Calculated properties

GGA-PBEsol run on cubic Ta6PtAl (No. 200), constrained to the V6PtAl lattice finished: bulk modulus = 518 GPa
GGA-PBEsol run on tetragonal Ru2MoNiAl4 (No. 99) finished: formation energy = -0.50 eV/atom
HSE run on monoclinic Mg2MnCl6 (No. 12), alternating spin-up and spin-down (001) planes finished: calculated band gap = 4.91 eV
PBE0 run on trigonal PbMg5S4Se2 (No. 156) finished: calculated band gap = 2.78 eV
TASK run on orthorhombic Dy2FeRu3Si4 (No. 21) finished: calculated band gap = 0.00 eV
LDA run on orthorhombic In4GaAsSb4 (No. 44) finished: volume = 31.5 Å³/atom
SCAN+rVV10 run on Cs2SnO2 (P-1) (remark: doubtful: it includes the strain energy of another functional's geometry) finished: formation energy = -1.58 eV/atom
r²SCAN run on monoclinic Ag7Cu3 (No. 12), at 4 gigapascals finished: longest distance from Ag to its first shell of neighbours = 2.977 Å, change in volume = -3.159 %
r²SCAN+rVV10 run on monoclinic SnGeSeTe (No. 6), (001) biaxial strain, ε = +1.5% finished: volume = 28.6 Å³/atom
GGA-PBEsol run on trigonal PbZn5Se2Te4 (No. 156), constrained to the HgZn5Se2Te4 lattice finished: mean electron effective mass = 0.59 m_e
MACE-MPA-0 (machine-learned potential) run on trigonal TaNb2TiCo8 (No. 156) (remark: without LO-TO splitting) finished: highest zone-center phonon frequency = 315 cm-1
evGW0@r²SCAN run on rhombohedral Ga2Al2As3Sb (No. 160) finished: calculated band gap = 1.23 eV
optPBE-vdW run on rhombohedral HfTa2Si2C5 (No. 160) finished: volume = 13.3 Å³/atom
HSE run on Sc2S3 (Fddd), -1.6% uniaxial strain along [001] finished: lattice constant a = 7.462 Å, lattice constant b = 10.43 Å, lattice constant c = 21.73 Å, density = 2.923 g/cm³, mean distance to the nearest neighbour = 2.554 Å, shortest distance from Sc to its first shell of neighbours = 2.551 Å; vs experimental value: unstrained Sc2S3 (orthorhombic, Fddd): density = 2.91 g/cm³ (298 K)
PET-OMAD-S (machine-learned potential) run on InBPSb (Pmmm) finished: volume = 18.9 Å³/atom
GGA-PBEsol run on monoclinic Ca2ScAgS4 (No. 10), -1.2% uniaxial strain parallel to [100] finished: volume = 20.2 Å³/atom